Calculated properties

formula	space group	system	functional	result
VNiSi	P3m1	tin at the silicon position (Sn_Si) (next to 4 Ni and 6 V), 1 out of 12	N12	near-Fermi-level density of states (DOS, window half-width ≈ 0.4 eV) 0.819 states/eV per atom; spin polarization ratio near the Fermi energy 0.09 %; net magnetic moment of the simulation cell (spin only) 2.804 μB; largest single-site spin moment (m_max) 0.387 μB
CrFeNi₆	P4/mmm	-	DFT (r2SCAN)	near-Fermi-level density of states (DOS, window half-width ≈ 0.4 eV) 0.856 states/eV per atom; spin polarization ratio near the Fermi energy 13.83 %; largest single-site spin moment (m_max) 3.205 μB
Rh₆Zn₅B	Immm	-	HISS	near-Fermi-level density of states (DOS, window half-width ≈ 0.4 eV) 0.304 states/eV per atom
PtAs	P3̄m1	-	DFT (r2SCAN)	near-Fermi-level density of states (DOS, window half-width ≈ 0.4 eV) 0.384 states/eV per atom
Mg₂Ir₅B₂Ge	P4/mbm	-	SCAN+rVV10	near-Fermi-level density of states (DOS, window half-width ≈ 0.4 eV) 0.137 states/eV per atom
Nb2V3Fe	R-3m	-	LDA (VWN)	near-Fermi-level density of states (DOS, window half-width ≈ 0.4 eV) 1.095 states/eV per atom
HfTi₂Al₄	I4/mmm	-	hybrid DFT (HSE06)	near-Fermi-level density of states (DOS, window half-width ≈ 0.4 eV) 0.510 states/eV per atom
LaPdMnGe₂	I4̄m2	-	BEEF-vdW	near-Fermi-level density of states (DOS, window half-width ≈ 0.4 eV) 0.524 states/eV per atom; spin polarization ratio near the Fermi energy -4.53 %; largest single-site spin moment (m_max) 3.561 μB
Cu₇In	Fm3̄m	iron at the copper position (Fe_Cu) (next to 10 Cu and 2 In), 1 out of 28	DFT (PBEsol)	near-Fermi-level density of states (DOS, window half-width ≈ 0.4 eV) 0.335 states/eV per atom; spin polarization ratio near the Fermi energy -15.99 %; largest single-site spin moment (m_max) 2.521 μB
FeB-type ZrSi	-	-	LAK	near-Fermi-level density of states (DOS, window half-width ≈ 0.4 eV) 0.279 states/eV per atom
L12 Fe₃Ge	-	lead at the germanium position (Pb_Ge), 1 out of 8	r2SCAN+rVV10	near-Fermi-level density of states (DOS, window half-width ≈ 0.4 eV) 0.462 states/eV per atom; spin polarization ratio near the Fermi energy -9.40 %; net magnetic moment of the simulation cell (spin only) 62.82 μB; largest single-site spin moment (m_max) 2.758 μB
Ta3V2CN4	P-6m2	Zr substituting for Ta (site 1 of 2), 1 in 12	r2SCAN+D3(BJ)	near-Fermi-level density of states (DOS, window half-width ≈ 0.4 eV) 0.429 states/eV per atom